First-principles data

Crystal; Symmetry; System; Functional; Remark; Result
FeAl; Pm-3m; -; PBEsol+DMFT; -; "largest paramagnetic-state d-shell local moment at long times 0.552 Bohr magnetons; max. d-shell μ_inst 1.719 Bohr magnetons"
IrNi₅; Amm2; V_Ir⁰ center, 36-atom cell; PBEsol+DMFT; -; "largest paramagnetic-state d-shell local moment at long times 0.416 Bohr magnetons; max. d-shell μ_inst 1.064 Bohr magnetons"
Cr2Rh2C; R-3m; (10-11) surface, 4.7 Å film; PBEsol+DMFT; -; "largest paramagnetic-state d-shell local moment at long times 0.953 Bohr magnetons; max. d-shell μ_inst 2.206 Bohr magnetons; mass enhancement m*/m 1.698"
Zr2CrZn; P4/mmm; (110) surface, 9.2 Å film; PBEsol+DMFT; -; "largest paramagnetic-state d-shell local moment at long times 3.119 Bohr magnetons; max. d-shell μ_inst 3.475 Bohr magnetons"
TaCo2Ni; P4/mmm; neutral Ni-on-Ta antisite, 32-atom cell; PBEsol+DMFT; -; "largest paramagnetic-state d-shell local moment at long times 0.443 Bohr magnetons; max. d-shell μ_inst 1.474 Bohr magnetons"
TiPt₅P; P4/mmm; S_P center, 1 in 4; PBEsol+DMFT; -; "largest paramagnetic-state d-shell local moment at long times 0.204 Bohr magnetons; max. d-shell μ_inst 1.565 Bohr magnetons"
TiFe7; Im-3m; neutral Fe vacancy (next to 8 Fe), 32-atom cell; PBEsol+DMFT; -; "largest paramagnetic-state d-shell local moment at long times 2.021 Bohr magnetons; max. d-shell μ_inst 2.463 Bohr magnetons"
Sr₃Ta₂TiO₉; P3̄m1; -; PBEsol+DMFT; -; "largest paramagnetic-state d-shell local moment at long times 0.274 Bohr magnetons; max. d-shell μ_inst 1.346 Bohr magnetons"
trirutile Ta₂VO₆; -; Hf_V center, 1 in 4; PBEsol+DMFT; not the ground state; "largest paramagnetic-state d-shell local moment at long times 2.888 Bohr magnetons; max. d-shell μ_inst 3.008 Bohr magnetons"
Ni3V2O8; Cmce; Ru substituting for V, 1 in 4; PBEsol+DMFT; -; "largest paramagnetic-state d-shell local moment at long times 1.842 Bohr magnetons; max. d-shell μ_inst 1.891 Bohr magnetons"
Pd₄Sn(100); Fdd2; 4.8 Å film; PBEsol+DMFT; -; "largest paramagnetic-state d-shell local moment at long times 0.027 Bohr magnetons; max. d-shell μ_inst 0.663 Bohr magnetons; mass enhancement m*/m 1.050"
Ti₂V₂C₃N(112̄0); R3̄m; 4.4 Å film; PBEsol+DMFT; -; "largest paramagnetic-state d-shell local moment at long times 0.202 Bohr magnetons; max. d-shell μ_inst 1.787 Bohr magnetons; mass enhancement m*/m 1.193"